Computed values

At the LDA level, LaScNi2Sn2 (P-3m1, No. 164) (at p = 3 GPa) shows a minimum optical phonon frequency ω_min at the Γ point (imaginary modes negative) of 93.02 cm-1. At the mBJ level, IrInS (Pmn2_1, No. 31) shows a mh* (harmonic average over directions) of 0.612 m_0. At the HSEsol level, WPt (P4/nmm, No. 129) shows a density of states N(E) averaged over approximately EF ± 0.2 eV of 0.416 states/eV per atom, an average electron speed at the Fermi level of 6.731 10⁵ m/s, a GH of 109.5 GPa, a VRH Young's modulus of 294.9 GPa, an elastic stiffness coefficient c11 of 632.8 GPa and an elastic stiffness coefficient c12 of 100.4 GPa. At the vdW-DF level, NbMoSe2Te2 (P3m1, No. 156) shows a net magnetic moment μ of 0.00 μB/atom. According to PBEsol, In2Ga3As4P (I-4m2, No. 119) (remark: without LO-TO splitting) has a highest optical phonon frequency at Γ of 325 cm-1. According to HSE06+D3(BJ), Hf2S3Te (Pm, No. 6) has a calculated energy band gap of 0.30 eV. According to HSE06, Ag3VS2Se2 (Cmm2, No. 35) (remark: doubtful: it includes the strain energy of another functional's geometry) has a ΔHf of -0.47 eV atom⁻¹. At the HSE06 level, La2Al3Ga (Pmm2) shows an atomic volume of 25.1 Å^3/atom. At the r²SCAN level, YInSe3 (P21/m) shows a ΔHf of -1.42 eV atom⁻¹. At the r2SCAN+D3(BJ) level, ZnBiI (Cmcm) (-0.8% uniaxial strain along [001]) shows an atomic volume of 35.7 Å^3/atom. At the HSE06 level, RbK2NbO4 (I-42m) shows a calculated minimum vertical band gap of 5.163 eV. At the PET-OMat-S (machine-learned potential) level, BaCu2Al (P6_3/mmc, No. 194) shows an atomic volume of 23.1 Å^3/atom.